r2SCAN meta-GGA gives the (001) surface plane of GeSc2Te4 [#2] (6.4 Å film) a mean distance to the nearest neighbour of 2.793 Å, a distance between the film's outermost nuclei of 4.502 Å and a shortest distance between two atoms of 2.724 Å.

r2SCAN meta-GGA predicts that the (101) surface of YNi2Cu4 [I4/mmm] (7.6 Å film) has a mean distance to the nearest neighbour of 2.411 Å, a distance between the film's outermost nuclei of 6.056 Å and a shortest distance between two atoms of 2.334 Å.

GGA-PBEsol predicts that the (110) surface plane of OSc4 [#64] (11.2 Å film) has a mean distance to the nearest neighbour of 2.167 Å, a distance between the film's outermost nuclei of 9.910 Å and a shortest distance between two atoms of 2.046 Å.

r2SCAN meta-GGA predicts that the (100) surface plane of C4Hf5N [#12] (18.7 Å film) has a mean distance to the nearest neighbour of 2.228 Å, a distance between the film's outermost nuclei of 17.46 Å and a shortest distance between two atoms of 2.078 Å.

GGA-PBEsol predicts that the (11-20) surface plane of HgP2 [#194] (8.2 Å film) has a mean distance to the nearest neighbour of 2.390 Å, a distance between the film's outermost nuclei of 7.051 Å and a shortest distance between two atoms of 2.097 Å.

r2SCAN meta-GGA predicts that the (11-20) surface plane of Au2CaSrZn2 [#164] (9.0 Å film) has a mean distance to the nearest neighbour of 2.754 Å, a distance between the film's outermost nuclei of 6.843 Å and a shortest distance between two atoms of 2.550 Å.

GGA-PBEsol predicts that the (11-20) surface of Eu2O2S [P-3m1] (3.8 Å film) has a mean distance to the nearest neighbour of 2.281 Å, a distance between the film's outermost nuclei of 2.022 Å and a shortest distance between two atoms of 2.151 Å.

r2SCAN meta-GGA gives the (001) surface plane of orthorhombic perovskite calcium iridate (7.9 Å film) a mean distance to the nearest neighbour of 2.027 Å, a distance between the film's outermost nuclei of 7.373 Å and a shortest distance between two atoms of 1.891 Å.

HSE06 hybrid DFT predicts that the (010) surface plane of Sc2S3 (scandium(III) sulfide) [#15] (10.8 Å film) has a mean distance to the nearest neighbour of 2.469 Å, a distance between the film's outermost nuclei of 9.132 Å and a shortest distance between two atoms of 2.399 Å.

GGA-PBEsol gives the (100) surface plane of FeMoNiRh [#119] (7.3 Å film) a mean distance to the nearest neighbour of 2.472 Å, a distance between the film's outermost nuclei of 5.405 Å and a shortest distance between two atoms of 2.400 Å.

HSE06 hybrid DFT gives the (110) surface plane of CuLaO3 [#57] (7.6 Å film) a mean distance to the nearest neighbour of 1.923 Å, a distance between the film's outermost nuclei of 6.671 Å and a shortest distance between two atoms of 1.774 Å.

GGA-PBEsol gives a slab cut parallel to the (10-10) plane of BiNa3Sb2Sr3 (about 14 Å thick (on the ordered crystal's own axes), with Eu for the outermost Sr) a mean distance to the nearest neighbour of 3.175 Å, a height between the outermost atoms of 12.59 Å and a distance from a replaced site to the nearest atom of the rest of the film of 3.092 Å.

HSE06 hybrid DFT gives the (100) surface plane of AlGaSb2 [#31] (13.0 Å film) a mean distance to the nearest neighbour of 2.643 Å, a distance between the film's outermost nuclei of 11.36 Å and a shortest distance between two atoms of 2.611 Å.

r2SCAN meta-GGA predicts that the (110) surface of CuZnBi [F-43m] (4.4 Å film) has a mean distance to the nearest neighbour of 2.526 Å, a distance between the film's outermost nuclei of 3.313 Å and a shortest distance between two atoms of 2.409 Å.

HSE06 hybrid DFT predicts that the (100) surface plane of Mg2S2SeZn [#36] (17.9 Å film) has a mean distance to the nearest neighbour of 2.393 Å, a distance between the film's outermost nuclei of 16.18 Å and a shortest distance between two atoms of 2.315 Å.

r2SCAN meta-GGA gives the (001) surface plane of O6Rh2W [#136] (18.0 Å film) a mean distance to the nearest neighbour of 1.928 Å, a distance between the film's outermost nuclei of 16.46 Å and a shortest distance between two atoms of 1.809 Å.